First-principles data

Crystal  Space group  System  Theory  Energy given off on taking up H2S [eV per molecule]  Mass that the first step takes up as H2S [%]
Pt3In2  P63/mmc  species: H2S  r2SCAN  0.42  25.1